Calculated properties

Experiment gives CdS (F-43m) a density of 4.82 g/cm³ (cubic). Experiment gives CdS (P63mc) a cohesive energy of 2.85 eV per atom (Born-Haber cycle). We ran r2SCAN meta-GGA on zinc-blende cadmium sulphide (space group F-43m, #216) and found that its crystal density is 4.73 g/cm^3, its E_compound − E_competing phases is -414 meV per atom and its E_coh is 2.81 eV atom⁻¹.
When Sc2AsSe (space group I4_1/amd, #141) is calculated with r2SCAN meta-GGA, the crystal density is 4.95 g/cm^3, the E_compound − E_competing phases is 8 meV per atom, the E_coh is 5.12 eV atom⁻¹ and the DOS at EF is 0.41 per eV per atom.
We ran r2SCAN+rVV10 on BaErAl3SiO3N4 (space group P6_3mc, #186) and found that its crystal density is 5.35 g/cm^3 and its E_compound − E_competing phases is 19 meV per atom.
In experiments on InSb (F-43m), the cohesive energy is 542 kJ/mol (heats of formation). In experiments on InSb (zincblende, F-43m), the density is 5780 kg/m³ (298 K). When InSb-IV (space group Cmcm) is calculated with r2SCAN+rVV10, the crystal density is 7.03 g/cm^3, the E_compound − E_competing phases is 136 meV per atom, the E_coh is 2.79 eV atom⁻¹ and the DOS at EF is 0.32 per eV per atom.
When Tm2Ni2In (space group Cmmm, #65) is calculated with r2SCAN meta-GGA, the crystal density is 9.78 g/cm^3, the E_compound − E_competing phases is -35 meV per atom and the DOS at EF is 0.49 per eV per atom.
When Ba3Bi4O12 (space group Im-3m) is calculated with r2SCAN meta-GGA, the crystal density is 7.61 g/cm^3, the E_compound − E_competing phases is 22 meV per atom, the E_coh is 4.31 eV atom⁻¹ and the DOS at EF is 0.08 per eV per atom.
When La3In5O12 (space group Ia-3d) is calculated with r2SCAN meta-GGA, the crystal density is 6.58 g/cm^3, the E_compound − E_competing phases is 46 meV per atom and the E_coh is 5.41 eV atom⁻¹.
When Pr3Ni6Ga2 (space group Im-3m, #229) is calculated with r2SCAN meta-GGA, the crystal density is 8.20 g/cm^3, the E_compound − E_competing phases is 26 meV per atom and the DOS at EF is 0.65 per eV per atom.